Compound & Space group & Theory & Result & experiment \\
\hline
NaAlMo2O8 & C2/c & HSE06 & calculated E$_{g}$ (direct) 5.43 eV & optical gap = 4.5 eV (monoclinic, ceramic, diffuse reflectance) \\
pyrochlore Tl$_{2}$Pt$_{2}$O$_{7}$ & - & HSE06 & calculated E$_{g}$ (direct) 1.93 eV & - \\
Ca$_{3}$P$_{14}$ & P2$_{1}$/c, no. 14 & HSE06 & calculated E$_{g}$ (direct) 2.33 eV & - \\
alpha-zinc pyrovanadate & - & HSE06 & calculated E$_{g}$ (direct) 4.15 eV & - \\
BaO$_{3}$ & Aea2, no. 41 & HSE06 & calculated E$_{g}$ (direct) 4.49 eV & - \\
RbSrBr$_{3}$ & Cmcm, no. 63 & r2SCAN & calculated E$_{g}$ (direct) 5.11 eV; calculated band gap with SOC 4.99 eV & - \\
ScGaO$_{3}$ & P6$_{3}$/mmc, no. 194 & HSE06 & calculated E$_{g}$ (direct) 4.82 eV & - \\
HgCd2O3 & R-3m & HSE06 & calculated E$_{g}$ (direct) 1.48 eV & - \\